| Compound | Space group | System | Functional | Remark | Result | experiment |
|---|---|---|---|---|---|---|
| Cu₂TiSe₂Te | Imm2 | - | PBEsol | - | formation enthalpy -0.39 eV per atom | - |
| C₈H₄As₂ | P2₁/c | - | LDA | - | computed bandgap energy 1.02 eV | - |
| VReSe₄ | Cm | at 2 GPa | rVV10 | - | density of states within about 0.2 eV of the Fermi energy 0.392 states/eV per atom | - |
| GdMnRuGe2 | I-4m2 | +1% biaxial strain in the (001) plane | PBEsol | - | total magnetic moment per atom 0.87 μB per atom | - |
| Pb4ZnSeTe4 | I4/mmm | - | r2SCAN | - | mh* (harmonic average over directions) 0.196 m_0; median photon energy hν for optical transitions 2.476 eV | - |
| NiMoF₆ | R3̄ | uniaxial strain ε = +2.4% along [0001] | HSE06 | - | total magnetic moment per atom 0.00 μB per atom | - |
| PdNi₂InSb | P3m1 | biaxially strained by +3% in the (0001) plane | MACE-MPA-0 (machine-learned potential) | - | E_strained − E_unstrained 21.24 meV per atom; half-trace of the in-plane stress tensor (compression negative) 6.368 GPa | - |
| BaPd3Ge | I4mm | - | PET-MAD-S 1.6 (machine-learned potential) | - | formation enthalpy -0.64 eV per atom | - |
| epsilon-bismuth sesquioxide | Pccn | biaxially strained by -3.6% in the (001) plane | HSE12 | - | computed direct gap Eg,dir 3.269 eV | unstrained Bi2O3 (β, tetragonal, P-421c): band gap = 2.58 eV |
| C6H10N4O | P-1 | at 1 GPa | r²SCAN+rVV10 | doubtful | mh* (harmonic average over directions) 4.359 m_0 | - |
| cobaltic chloride | R3̄ | - | G0W0+BSE | - | median photon energy hν for optical transitions 7.995 eV | - |
| ScPb₂TaO₆ | P4/mcc | - | PBEsol | - | volume 13.2 Å³ per atom | - |
| Al4SiGeS10 | P1 | - | PET-OMat-S (machine-learned potential) | - | bulk elastic modulus 23 GPa | - |
| Au₆NiBi | P4/mmm | using the Pd₆NiBi cell parameters | PBEsol | - | elastic tensor component C33 325.1 GPa; elastic tensor component C44 57.13 GPa; VRH Poisson's ratio 0.444; isotropic aggregate VP 4.215 km/s; speed of sound (shear waves, polycrystal) 1.343 km/s; elastic-constant Debye temperature TD 183.7 K | - |
| NaRuO₃ | P2₁/m | - | TASK | - | total magnetic moment per atom 0.20 μB per atom | - |
| silicon tetrahydride | C2/c | - | mBEEF | - | me* 0.70 m_0 | - |
| europium diselenide | P4/nmm | - | PBEsol+SOC | - | density of states within about 0.2 eV of the Fermi energy 1.760 states/eV per atom; largest local spin magnetic moment μ_spin 6.281 Bohr magnetons; magnitude of the largest atomic orbital magnetic moment 0.633 Bohr magnetons | - |
| Ti₃SnO₈ | P2 | uniaxial strain ε = -0.75% along [100] | PET-OMat-S (machine-learned potential) | - | E_strained − E_unstrained 0.360 meV per atom; σ (uniaxial, tension positive) -1.373 GPa | - |
| WTaCo3Ir | R3m | - | LDA | - | density of states within about 0.2 eV of the Fermi energy 1.263 states/eV per atom | - |
| Cs₆OSe₂ | P3̄m1 | at 0.5 GPa | PBEsol | - | volume 35.9 Å³ per atom | - |
| In₄Ta₂O₁₁ | P1̄ | using the Bi₄Ta₂O₁₁ cell parameters | M05 | - | computed direct gap Eg,dir 3.891 eV | - |
| Ni₅CuAl₄ | P4/mmm | - | PET-OMat-S (machine-learned potential) | without LO-TO splitting | top zone-centre optical mode 353 1/cm | - |
| OsRuRh₈ | P2/m | -3% biaxial strain parallel to (100), zero out-of-plane strain | OFR2 | doubtful: the average over energy may be far from the value at the Fermi level itself, and can even change the other way | density of states within about 0.2 eV of the Fermi energy 1.071 states/eV per atom | - |
| AlCo3 | Pm-3m | +3% biaxial strain in the (001) plane | LDA | - | density of states within about 0.2 eV of the Fermi energy 1.710 states/eV per atom; average Fermi velocity 1.573 10⁵ m/s; spin polarization around the Fermi energy -63.16 %; largest local spin magnetic moment μ_spin 1.360 Bohr magnetons; magnetocrystalline anisotropy energy (MAE, easy axis positive) 0.014 meV per atom; K_MCA (> 0 for an easy axis) 0.207 MJ/m³ | - |
| Ta₂VWC₃ | Cm | - | PBEsol | - | formation enthalpy -0.53 eV per atom | - |
| In₄Al₂Sb₃As₃ | P4̄m2 | biaxially strained by +2.4% in the (001) plane | M08-HX | - | absorption edge at α = 10 μm⁻¹ 3.197 eV; power reflection coefficient at 589 nm 24.52 %; RI at 193 nm 3.271; k at 193 nm 3.169 | - |
| ScGeBiTe₄ | - | 2D form, +0.5% in-plane biaxial strain | HSEsol | - | computed bandgap energy 1.21 eV | - |
| VMoB₂ | Pm | - | PBEsol | - | density of states within about 0.4 eV of the Fermi energy 0.451 states/eV per atom | - |
| C₂H₈IN | C2/m | at 1.5 GPa | HSE06+D3(BJ) | - | computed direct gap Eg,dir 5.909 eV | - |
| UAsTe | P4/nmm | - | PBEsol | - | density of states within about 0.2 eV of the Fermi energy 2.578 states/eV per atom; spin polarization around the Fermi energy 87.73 %; shear modulus (VRH average) 39.16 GPa; VRH Young's modulus 101.7 GPa; elastic tensor component C11 130.3 GPa; elastic tensor component C12 72.31 GPa | - |
| Cu₂ZnSiTe₄ | Aem2 | - | HSE06 | - | median photon energy hν for optical transitions 4.330 eV | - |
| Ga₂AlP₃ | Cm | - | PBEsol+D3 | doubtful: it includes the strain energy of another functional's geometry | formation enthalpy -0.45 eV per atom | - |